We ran MS-PBEl on a (010) slab of Fe2Pt3 (Fdd2, #43) (film 6.5 angstroms in thickness) and found that its magnetic moment is 1.49 μB per atom. When WMn2Ga (Fm-3m) is calculated with LDA, the magnetic moment is 0.20 μB per atom. We ran HSE06 on a (11-20) slab of CoPdNi2 (P-6m2, #187) (film 7.7 angstroms in thickness) (remark: doubtful: the run may have ended in a false, metastable or unconverged electronic or spin state) and found that its magnetic moment is 1.05 μB per atom. When a (110) slab of VNi2Al3 (P4/mmm, #123) (film 5.9 angstroms in thickness) is calculated with r2SCAN (remark: doubtful), the magnetic moment is 0.19 μB per atom. We ran HSE06 on a (110)-oriented slab of CrIr4 (approx. thickness: 8 Å, orientation: {210} (parent cubic basis), substitution: Au for outermost Ir) and found that its magnetic moment is 0.51 μB per atom. We ran HSE06 on a (100) slab of RuCo2Cu (I-4m2, #119) (film 7.0 angstroms in thickness) and found that its magnetic moment is 1.52 μB per atom. We ran LDA on a sheet of VSe2 (P-6m2) (2 layers) and found that its magnetic moment is 0.26 μB per atom. We ran PBEsol on a (110) slab of FeRhPdZn (F-43m, #216) (film 8.4 angstroms in thickness) and found that its magnetic moment is 0.99 μB per atom. When a (100) slab of CoPtCu2 (I4/mmm, #139) (film 5.5 angstroms in thickness) is calculated with AM05, the magnetic moment is 0.55 μB per atom. When the (010) surface of Nb2VSe4 (C2/m) (3.4 Å film) is calculated with HSE06 (remark: not the ground state), the magnetic moment is 0.43 μB per atom. When a (10-10) slab of TaMnGe (P-62m, #189) (film 16.7 angstroms in thickness) is calculated with r2SCAN, the magnetic moment is 0.96 μB per atom. When a (100) slab of Cr5Al (Cmmm, #65) (film 8.2 angstroms in thickness) is calculated with r2SCAN (remark: doubtful), the magnetic moment is 0.61 μB per atom. We ran r2SCAN on the (101) surface of Gd2CoAl4Ge2 (I4/mmm) (8.0 Å film) and found that its magnetic moment is 1.71 μB per atom. When Mn2NiPd (P4/mmm, #123) is calculated with PBEsol, the magnetic moment is 2.16 μB per atom. We ran r2SCAN on an atomically thin sheet of MnGeSe4 (P2/m, #10) (2-layer) and found that its magnetic moment is 0.46 μB per atom. When a (100) slab of SrLaNiO4 (I4mm, #107) (film 9.5 angstroms in thickness) is calculated with AM05, the magnetic moment is 0.12 μB per atom. When Ba2UMnS6 (Fm-3m, #225) is calculated with r²SCANh, the magnetic moment is 0.50 μB per atom. We ran r2SCAN on a (110) slab of BaVSn2F8 (P-1, #2) (film 10.4 angstroms in thickness) (remark: doubtful: the k-mesh, or the interpolation on it, may be too coarse) and found that its magnetic moment is 0.21 μB per atom. We ran PBEsol+SOC on UPt (Cmcm) (remark: doubtful: this method may have relaxed the cell to another structure than the given one) and found that its magnetic moment is 0.22 μB per atom. Experimentally, it has a saturation moment per atom of 0.1 μB (CrB type, approximate, magnetization). We ran r2SCAN on Fe4PtPd (P2/m, #10) and found that its magnetic moment is 2.07 μB per atom. When an atomically thin sheet of Mo4ReS9Te (Cm, #8) (2-layer) is calculated with HSE06+D3(BJ), the magnetic moment is 0.04 μB per atom. We ran HISS on a (101) slab of BaFe2Si2 (I4/mmm, #139) (film 3.8 angstroms in thickness) and found that its magnetic moment is 0.85 μB per atom. We ran r2SCAN on a (11-20) slab of CoCu2 (P-6m2, #187) (film 4.9 angstroms in thickness) and found that its magnetic moment is 0.63 μB per atom. When a (110) slab of TiVRuSn (F-43m, #216) (film 6.7 angstroms in thickness) is calculated with r2SCAN, the magnetic moment is 0.75 μB per atom.